Computed values

## reduced-density amorphous InGaZnO4 (ρ = 5.53 g cm⁻³), O atom (bonded to 2 In and 1 Zn at 1.86 to 2.10 Å), undefected host, quenched structure no. 5
LAK on r2SCAN geometries results
remark: such values missed their lab check; a learned potential made the glass
oxygen-17 quadrupolar coupling C_Q: 4.19 MHz